First-principles data

| compound | space group | method | bulk modulus [GPa] |
|---|---|---|---|
| NiCu<sub>6</sub>Zn | P4/mmm | MACE-MPA-0 (machine-learned potential) | 130 |